Calculated properties

Within HSE12, monoclinic ordered NbSe0.75S1.25 [Cm] is found to have a DOS near EF (about ±0.4 eV) of 0.396 states/eV per atom.
A Sn-for-Hf substitution (site 1 of 2) in monoclinic Hf4CaSr3O12 [Pm] (substituted fraction x = 1/8) was studied in r²SCAN+D3(BJ)-ATM, where its calculated largest gap near EF equals 5.011 eV and its calculated energy gap between occupied and unoccupied states equals 5.011 eV.